crystal, symmetry, expt., functional, E_form [eV atom⁻¹]
alpha-Zn3P2, P42/nmc, "formation enthalpy -165.3 kJ/mol, or -0.34271 eV/atom (298 K)", r²SCAN, -0.27